DFT results

- (111)-oriented Ti5Ge4 surface (Pnma): DFT (PBEsol) WF 4.30 eV
- (0001)-oriented Ag4Cd2Al3 surface (R-3m): DFT (PBEsol) WF 4.38 eV
- (10-10)-oriented MgB surface (R-3m), alternate slab termination: r2SCAN meta-GGA WF 3.53 eV
- (010)-oriented La2NiGa2 surface (Cmcm), non-spin-polarized: r2SCAN meta-GGA WF 2.26 eV
- (221)-oriented TaZn2Al surface (P4/mmm): r2SCAN meta-GGA WF 4.42 eV
- (310)-oriented YVRu2 surface (Fm-3m): r2SCAN meta-GGA WF 3.25 eV
- (001)-oriented NiIn3 surface (I4/mmm), non-spin-polarized: RPBE WF 3.66 eV
- Ca5LaGe3 (Imm2), (010) surface: r2SCAN meta-GGA WF 2.30 eV
- (111)-oriented Pt5AlSi surface (P4/mmm): r2SCAN meta-GGA WF 5.13 eV
- Ra2P (I-42d), (001) surface: r2SCAN+D4 WF 2.26 eV
- (112)-oriented Th4AgHg surface (I422): r2SCAN+rVV10 WF 3.52 eV
- (110)-oriented Ta2Os4IrGeB2 surface (P4/mbm): r2SCAN meta-GGA WF 4.70 eV
- (101)-oriented Sc2B3C surface (Fmmm): r2SCAN meta-GGA WF 3.52 eV
- (0001)-oriented Al2GeSe surface (R-3m): r2SCAN meta-GGA WF 5.20 eV
- (011)-oriented Ca2Cu2Ga surface (Immm): r2SCAN meta-GGA WF 2.54 eV
- (11-20)-oriented MoTe surface (P63/m): r2SCAN meta-GGA WF 5.11 eV